{"compound": "β-CrPO4", "space_group": "Cmcm", "system": "-3% biaxial strain in the (001) plane", "method": "PBE0", "remark": "not the ground state", "net spin moment [μ_B/atom]": 0.50}
{"compound": "CoNiGeSi", "space_group": "P2₁, no. 4", "system": "-2% biaxial strain parallel to (001)", "method": "PET-OMat-S (machine-learned potential)", "volume [Å^3/atom]": 11.7}
{"compound": "SnSiGe2O8", "space_group": "P2/m", "system": "+3.38% shear strain between [001] and [010]", "method": "r2SCAN+D3(BJ)", "remark": "doubtful: the differences between the cells may be largely numerical noise or rounding", "electron band mass [m_e]": 0.26}
{"compound": "W₂SeTe₃", "space_group": "Pm, no. 6", "method": "PBE+D3(BJ)", "DOS within ~0.4 eV of EF [states/eV per atom]": 0.290}